| compound | case | method | result |
|---|---|---|---|
| the gas-phase ligand exchange TaBr5 + TiCl4 → TaBr4Cl + TiBrCl3 | - | ωB97X-D3(BJ) | length of the reacting Ta–Br bond in the first reactant 2.46 angstrom; Mayer bond order of the reacting Ta-Br bond in the first reactant 1.15; Ta Hirshfeld charge (first reactant) 0.48 e; length of the reacting Ti–Cl bond in the second reactant 2.16 angstrom; MBO of the reacting Ti–Cl bond in reactant 2 1.20; Hirshfeld charge on Ti in the second reactant 0.42 e |
| reactant-side complex (gas-phase protolysis, TaBr3F2 + HF → TaBr2F3 + HBr) | singlet | ωB97X-D3(BJ) | r_Ta–Br (bond cleaved in the reaction) 2.52 angstrom; Ta-Br Mayer bond order (bond broken by the reaction) 0.92; r_H–F (bond cleaved in the reaction) 0.95 angstrom; H-F Mayer bond order (bond broken by the reaction) 0.88; distance between the Ta and F atoms that become bonded in the reaction 2.40 angstrom; MBO(Ta–F) for the bond formed during the reaction 0.24 |